MoMn2 [P63/mmc] | DFT-r2SCAN | modulus of rigidity (G): 102 GPa | Young's modulus: 232 GPa
Fe4CoNiPd2Al8 [I4/mmm] | DFT-r2SCAN | modulus of rigidity (G): 92 GPa | Young's modulus: 228 GPa
HfTi4Se10 [P-3m1] | r2SCAN+rVV10 | modulus of rigidity (G): 25 GPa | Young's modulus: 61 GPa
Ti3Mn2H2 [I4/mmm] | DFT-r2SCAN | modulus of rigidity (G): 60 GPa | Young's modulus: 141 GPa
MoFe3Al6Si2 [P4/mmm], spin-restricted | DFT-r2SCAN | modulus of rigidity (G): 124 GPa | Young's modulus: 300 GPa
Mn2ZnAs2 [P42/nmc] | DFT-r2SCAN | modulus of rigidity (G): 32 GPa | Young's modulus: 83 GPa
Cu2ZnGeTe3S [Cm] | r2SCAN+rVV10 | modulus of rigidity (G): 28 GPa | Young's modulus: 74 GPa
Nb3Cu [Pm-3n] | DFT-r2SCAN | modulus of rigidity (G): 71 GPa | Young's modulus: 188 GPa